LDA on rescaled PBEsol geometries predicts that the step along [0001] on the (10-10) surface of Co in P63/mmc (unreconstructed, terrace ending in a close pair of planes, one layer high, from the vicinal (6-1-50) surface with terraces 13.5 Å wide, second lowest-energy edge termination in PBEsol, whose least coordinated atom is Co with 5 neighbours) (remark: such dipoles came out smaller than the few measured ones) has a step dipole moment per repeat unit (positive when it reduces the work function) of 0.334 D.